Simulation summary

CaF2-type NiSi$_2$, (111) surface, film thickness 15.6 Å by PBEsol → ⟨d$_{NN}$⟩ 2.316 Å, film thickness (nucleus to nucleus) 13.78 Å, shortest interatomic distance 2.293 Å
antifluorite Li2Se (space group Fm-3m), (110) surface, 8.5 Å film by r2SCAN → ⟨d$_{NN}$⟩ 2.523 Å, film thickness (nucleus to nucleus) 6.263 Å, shortest interatomic distance 2.499 Å
orthorhombic Mo$_2$Ta (space group Fmmm, No. 69), (110) surface, film thickness 5.3 Å by PBE → ⟨d$_{NN}$⟩ 2.543 Å, film thickness (nucleus to nucleus) 3.587 Å, shortest interatomic distance 2.462 Å
hexagonal WTaN$_2$ (space group P$\bar{6}$m2, No. 187), (11$\bar{2}$0) surface, film thickness 4.4 Å by PBE → ⟨d$_{NN}$⟩ 2.108 Å, film thickness (nucleus to nucleus) 2.767 Å, shortest interatomic distance 2.070 Å
TiO2(B) (space group C2/m), (100) surface, 5.9 Å film by PBE → ⟨d$_{NN}$⟩ 1.851 Å, film thickness (nucleus to nucleus) 4.100 Å, shortest interatomic distance 1.801 Å
MgCdZn2S4 (space group P3m1), (11-20) surface, 3.9 Å film by PBEsol → ⟨d$_{NN}$⟩ 2.303 Å, film thickness (nucleus to nucleus) 2.565 Å, shortest interatomic distance 2.243 Å
TiSnS2Se2 (space group C2/m), sheet, 1 layer by PBE+D3(BJ) → ⟨d$_{NN}$⟩ 2.526 Å, vertical distance between the top and bottom atoms 3.287 Å, unit-cell edge length a 3.521 Å, unit-cell edge length b 6.431 Å
orthorhombic TiHfSi$_4$ (space group Amm2, No. 38), (010) surface, film thickness 5.4 Å by PBE → ⟨d$_{NN}$⟩ 2.519 Å, film thickness (nucleus to nucleus) 3.890 Å, shortest interatomic distance 2.370 Å
monoclinic Si$_3$GeC$_2$ (space group Cc, No. 9), (010) surface, film thickness 15.2 Å by PBEsol → ⟨d$_{NN}$⟩ 1.958 Å, film thickness (nucleus to nucleus) 14.59 Å, shortest interatomic distance 1.783 Å
MnP-type PtSi, (001) surface, film thickness 6.0 Å by PBE → ⟨d$_{NN}$⟩ 2.429 Å, film thickness (nucleus to nucleus) 4.954 Å, shortest interatomic distance 2.407 Å
orthorhombic SnCu$_3$ (space group Pmmn, No. 59), (100) surface, film thickness 4.3 Å by PBE → ⟨d$_{NN}$⟩ 2.634 Å, film thickness (nucleus to nucleus) 2.693 Å, shortest interatomic distance 2.568 Å
orthorhombic NiSi (space group Pmmn, No. 59), (100) surface, film thickness 8.9 Å by PBEsol → ⟨d$_{NN}$⟩ 2.304 Å, film thickness (nucleus to nucleus) 7.365 Å, shortest interatomic distance 2.248 Å
rhombohedral Al$_3$In$_2$As$_4$Sb (space group R3m, No. 160), (11$\bar{2}$0) surface, film thickness 6.4 Å by PBE → ⟨d$_{NN}$⟩ 2.527 Å, film thickness (nucleus to nucleus) 5.021 Å, shortest interatomic distance 2.444 Å
L12 ZnPt$_3$ (space group Pm$\bar{3}$m, No. 221), (111) surface, film thickness 8.9 Å by PBEsol → ⟨d$_{NN}$⟩ 2.701 Å, film thickness (nucleus to nucleus) 6.815 Å, shortest interatomic distance 2.691 Å
cubic KCsO (space group F$\bar{4}$3m, No. 216), (110) surface, film thickness 9.3 Å by LDA → ⟨d$_{NN}$⟩ 2.593 Å, film thickness (nucleus to nucleus) 7.947 Å, shortest interatomic distance 2.477 Å
monoclinic ReMo$_2$S$_5$Se (space group Cm, No. 8), freestanding sheet, 2 ML by PBE+D3(BJ) → ⟨d$_{NN}$⟩ 2.408 Å, vertical distance between the top and bottom atoms 9.464 Å, mean interlayer d-spacing 6.102 Å
SnSSe (space group C2/m), sheet, 3 layers by PBE+D3(BJ) → ⟨d$_{NN}$⟩ 2.626 Å, vertical distance between the top and bottom atoms 15.14 Å, mean interlayer d-spacing 5.948 Å
hexagonal BN (space group P$\bar{6}$m2, No. 187), freestanding sheet, 2 ML by rev-vdW-DF2 → ⟨d$_{NN}$⟩ 1.451 Å, vertical distance between the top and bottom atoms 3.286 Å, mean interlayer d-spacing 3.285 Å
rhombohedral Al$_3$GaAsSb$_3$ (space group R3m, No. 160), (11$\bar{2}$0) surface, film thickness 10.8 Å by PBE → ⟨d$_{NN}$⟩ 2.599 Å, film thickness (nucleus to nucleus) 9.374 Å, shortest interatomic distance 2.440 Å
reidite (ZrSiO$_4$), (001) surface, film thickness 10.6 Å by PBE → ⟨d$_{NN}$⟩ 1.750 Å, film thickness (nucleus to nucleus) 9.676 Å, shortest interatomic distance 1.676 Å
rhombohedral TiZrN$_2$ (space group R$\bar{3}$m, No. 166), (10$\bar{1}$0) surface, film thickness 3.6 Å by PBE → ⟨d$_{NN}$⟩ 2.045 Å, film thickness (nucleus to nucleus) 4.043 Å, shortest interatomic distance 1.944 Å
Hf2SSe2Te (space group Pm), sheet, 4 layers by PBE+D3(BJ) → ⟨d$_{NN}$⟩ 2.636 Å, vertical distance between the top and bottom atoms 22.42 Å, mean interlayer d-spacing 6.309 Å
trigonal Pb$_2$SSe (space group P3m1, No. 156), (11$\bar{2}$0) surface, film thickness 6.3 Å by PBEsol → ⟨d$_{NN}$⟩ 2.680 Å, film thickness (nucleus to nucleus) 4.209 Å, shortest interatomic distance 2.519 Å
Ti3Pt3Ge2Si (space group I-4m2), (100) surface, 8.4 Å film by PBE → ⟨d$_{NN}$⟩ 2.513 Å, film thickness (nucleus to nucleus) 6.478 Å, shortest interatomic distance 2.418 Å